## AgCuHgSnTe4 in I-4, n-type conduction
HSE06 with spin–orbit coupling results
Seebeck coefficient at room temperature and a carrier concentration of 1e+18 cm⁻³: -173 μV K⁻¹
Seebeck coefficient at room temperature and a carrier concentration of 1e+19 cm⁻³: -119 μV K⁻¹
Seebeck coefficient at room temperature and a carrier concentration of 1e+20 cm⁻³: -44 μV K⁻¹

## LiBF4 in P3121, electrons
HSE06 with spin–orbit coupling results
Seebeck coefficient at room temperature and a carrier concentration of 1e+18 cm⁻³: -449 μV K⁻¹
Seebeck coefficient at room temperature and a carrier concentration of 1e+19 cm⁻³: -255 μV K⁻¹
Seebeck coefficient at room temperature and a carrier concentration of 1e+20 cm⁻³: -93 μV K⁻¹
Seebeck coefficient at room temperature and a carrier concentration of 1e+21 cm⁻³: -21 μV K⁻¹

## Gd3GaO6 in Cmc21
r2SCAN and HSE06 results
remark: signs depend on the cell's orientation
piezoelectric constant e15: 0.30 C/m2
piezoelectric constant e24: 0.17 C/m2
piezoelectric constant e31: -0.08 C/m2
piezoelectric constant e32: -0.23 C/m2
piezoelectric constant e33: 0.19 C/m2

## MoPd2Au in P4/mmm
PBEsol with spin–orbit coupling results
Drude plasma frequency: 6.2 eV
Fermi velocity vF (rms): 0.63 ×10⁶ m/s
ω_log: 15 meV
λ-weighted rms phonon frequency √⟨ω²⟩: 17 meV
product λ⟨ω²⟩ of electron-phonon coupling strength and mean-square phonon energy: 110 meV²
energy below which phonons contribute 50% of the EPC constant λ: 15 meV